Computed values

| formula | space group | case | functional | remark | result |
|---|---|---|---|---|---|
| orthorhombic cadmium stannate (Cd₂SnO₄) | Pbam | - | BLYP | - | calculated largest gap near EF 0.681 eV; calculated energy separation between the highest filled and lowest empty states 0.681 eV |
| monoclinic RbScCr₂O₈ | C2/m | - | DD-RSH-CAM | - | calculated largest gap near EF 5.828 eV; calculated energy separation between the highest filled and lowest empty states 5.828 eV |
| tetragonal strontium hydride fluoride (SrHF) | P4/nmm | oxygen atom occupying a fluorine lattice site, 1 in 8 | DFT-r2SCAN | - | net spin magnetic moment per cell 0.970 Bohr magnetons; largest single-site spin moment (m_max) 0.157 Bohr magnetons |
| tetragonal Al₄NPAs₂ | I4̄2m | - | DFT-HSE06 | - | G_Hill 57.18 GPa; isotropic Young's modulus in the Voigt–Reuss–Hill (VRH) scheme 144.8 GPa; elastic constant C11 157.2 GPa; elastic constant C12 77.71 GPa; elastic constant C13 77.79 GPa; elastic constant C33 147.2 GPa |
| rhombohedral chromium silicon telluride (CrSiTe₃) | R3̄ | boron atom occupying a silicon lattice site, 1 in 6 | r2SCAN+D3(BJ) | doubtful: the moment doesn't fit the electron count, so bands are partly filled on this k-mesh | calculated energy separation between the highest filled and lowest empty states 0.000 eV |
| 1T-niobium disulfide | - | palladium atom occupying a niobium lattice site, 1 in 9 | DFT-r2SCAN | doubtful: it includes the strain energy of another functional's geometry | ΔE_sub 3.31 eV |
| Nb3Au | Pm-3n | Lu substituting for Nb, 1 in 24 | r2SCAN+SOC | - | near-Fermi-level density of states (DOS, window half-width ≈ 0.4 eV) 1.063 states/eV per atom |
| In3O4 | I41/amd | Si substituting for In (4-fold site), 1 in 12 | DFT-PBEsol | - | ΔE_sub -0.98 eV |